Simulation summary

Ba₃Ge₄In₂ in C2/m by r²SCAN → real part of the dielectric function at 633 nm 8.6, absorptive part ε_2 of the complex permittivity for 633 nm light 13
CaZrPt2Ga2 in P-3m1 by r²SCAN → real part of the dielectric function at 633 nm 2.9, absorptive part ε_2 of the complex permittivity for 633 nm light 9.9
Ag₃Au₄Pd₄ in Immm by r²SCAN → real part of the dielectric function at 633 nm -5.6, absorptive part ε_2 of the complex permittivity for 633 nm light 16
BIrRh in P2₁/m by r²SCAN → real part of the dielectric function at 633 nm -7.4, absorptive part ε_2 of the complex permittivity for 633 nm light 22
CaAg2In3 in Immm by r²SCAN → real part of the dielectric function at 633 nm -20, absorptive part ε_2 of the complex permittivity for 633 nm light 20
Au₄CuGeZn₂ in R-3m by r²SCAN → real part of the dielectric function at 633 nm -19, absorptive part ε_2 of the complex permittivity for 633 nm light 24
Ag₅Mg₃ in P4/mmm by r²SCAN → real part of the dielectric function at 633 nm -17, absorptive part ε_2 of the complex permittivity for 633 nm light 5.7
Fe₄Ge in I4/m by r²SCAN → real part of the dielectric function at 633 nm -1.5, absorptive part ε_2 of the complex permittivity for 633 nm light 17
Hf2CuGa2 in C2/m by r²SCAN → real part of the dielectric function at 633 nm -0.74, absorptive part ε_2 of the complex permittivity for 633 nm light 16
Cu₄IrY₅ in P4/mmm by r²SCAN → real part of the dielectric function at 633 nm -2.6, absorptive part ε_2 of the complex permittivity for 633 nm light 7.5
trinickel silicide in P6₃/mmc by r²SCAN → real part of the dielectric function at 633 nm -9.3, absorptive part ε_2 of the complex permittivity for 633 nm light 20
Co₂GaNb₂ in P4/mbm by r²SCAN → real part of the dielectric function at 633 nm 9.4, absorptive part ε_2 of the complex permittivity for 633 nm light 35
MnSiTb in P4/nmm by r²SCAN → real part of the dielectric function at 633 nm 5.1, absorptive part ε_2 of the complex permittivity for 633 nm light 20
HfInS₂ in P3m1 by r2SCAN+rVV10 → real part of the dielectric function at 633 nm 1.7, absorptive part ε_2 of the complex permittivity for 633 nm light 2.5
Mg2RhIn3 in Pmma by r²SCAN → real part of the dielectric function at 633 nm -5.3, absorptive part ε_2 of the complex permittivity for 633 nm light 33
Nb₃Te₂ in P2₁/m by r²SCAN → real part of the dielectric function at 633 nm 6.9, absorptive part ε_2 of the complex permittivity for 633 nm light 20
Nb₂Pd₃Pt₄ in C2/m by r²SCAN → real part of the dielectric function at 633 nm 7.9, absorptive part ε_2 of the complex permittivity for 633 nm light 31
AlErPt in Pnma by r²SCAN → real part of the dielectric function at 633 nm -3.0, absorptive part ε_2 of the complex permittivity for 633 nm light 16
As₄SbSc₅ in I4/m by r²SCAN → real part of the dielectric function at 633 nm 8.8, absorptive part ε_2 of the complex permittivity for 633 nm light 15
MnRuSi₂Y in I-4m2 by r²SCAN → real part of the dielectric function at 633 nm 1.3, absorptive part ε_2 of the complex permittivity for 633 nm light 21
Ni2RhPd in Pmmm by r²SCAN → real part of the dielectric function at 633 nm -21, absorptive part ε_2 of the complex permittivity for 633 nm light 25
Bi2Sn2Te5 in P-3m1 by r2SCAN+rVV10 → real part of the dielectric function at 633 nm 7.3, absorptive part ε_2 of the complex permittivity for 633 nm light 37
As₄Cu₂LaY in P4mm by r²SCAN → real part of the dielectric function at 633 nm 4.8, absorptive part ε_2 of the complex permittivity for 633 nm light 11
BaMg4Au in Pmma by r²SCAN → real part of the dielectric function at 633 nm -11, absorptive part ε_2 of the complex permittivity for 633 nm light 16